{"formula": "TiCu2Ir", "sg": "#225", "xc": "DFT-LDA", "formation energy [eV/atom]": -0.15}
{"formula": "FeVO4", "sg": "#22", "xc": "hybrid DFT (HSE06)", "formation energy [eV/atom]": -1.98, "measured": "FeVO4 (P-1): formation enthalpy -277.72 kcal/mol (298 K)"}